Computed values

GGA-PBEsol run on BeHgS2 (R3m, #160) finished: elastic stiffness constant C13 = 53.33 GPa, elastic stiffness constant C33 = 171.7 GPa, elastic stiffness constant C44 = 29.57 GPa, Poisson's ratio (Voigt–Reuss–Hill average) = 0.320, longitudinal sound velocity vl (polycrystalline) = 4.286 km s⁻¹, polycrystalline transverse sound velocity = 2.204 km s⁻¹